Calculations on Ta substituting for Nb in NbWSe4 [P-6m2] (1 in 4) with r2SCAN+rVV10 yield a density of states within about 0.4 eV of the Fermi energy of 0.356 states/eV per atom.
Calculations on chlorine substituting for carbon in TaNb2CN2 [P3m1] (on 1 of 4 sublattice sites) with r2SCAN (remark: doubtful) yield a density of states within about 0.4 eV of the Fermi energy of 0.178 states/eV per atom.
With LDA, we obtain for tin substituting for vanadium (4-fold site) in V3C2F [P-4m2] (dopant: Sn, 8.33%) a density of states within about 0.4 eV of the Fermi energy of 0.869 states/eV per atom, a DOS spin polarization near E_F of 5.74 %, a total spin moment m_s of the cell of 2.633 μB and a largest local magnetic moment (spin contribution) of 0.422 μB.
Calculations on the neutral oxygen interstitial in ordered Si0.5Sn0.5 [Cm] (simulation box of 30 atoms) with PBEsol yield a density of states within about 0.4 eV of the Fermi energy of 0.108 states/eV per atom.
Calculations on yttrium substituting for lanthanum in LaBi2 [Cmce] (on 1 of 8 sublattice sites) with rev-vdW-DF2 (remark: doubtful) yield a density of states within about 0.4 eV of the Fermi energy of 0.462 states/eV per atom.
With PBE, we obtain for ordered LiInTa1.5Nb0.5N4 [C222] (remark: doubtful: the average over energy may be far from the value at the Fermi level itself, and can even change the other way) a density of states within about 0.4 eV of the Fermi energy of 0.265 states/eV per atom.
With PBEsol, we obtain for Hf2TiC3 [P-3m1] a density of states within about 0.4 eV of the Fermi energy of 0.154 states/eV per atom.
Calculations on silicon substituting for aluminum (next to 6 Al and 6 Nb) in TiNbAlC [P-6m2] (on 1 of 8 sublattice sites) with PBEsol yield a density of states within about 0.4 eV of the Fermi energy of 0.379 states/eV per atom.
Calculations on the neutral copper interstitial in TaMoSe3Te [P3m1] (simulation box of 24 atoms) with rev-vdW-DF2 yield a density of states within about 0.4 eV of the Fermi energy of 0.433 states/eV per atom.
With PBE, we obtain for ordered Hf0.2Zr0.8Se2 [R-3m] (remark: doubtful) a density of states within about 0.4 eV of the Fermi energy of 0.332 states/eV per atom.
Calculations on the neutral lutetium vacancy in Li2LuIn [Fm-3m] (simulation box of 32 atoms) with revPBE yield a density of states within about 0.4 eV of the Fermi energy of 0.327 states/eV per atom.
Calculations on MgCu2 [I41/amd] with r2SCAN yield a density of states within about 0.4 eV of the Fermi energy of 0.378 states/eV per atom.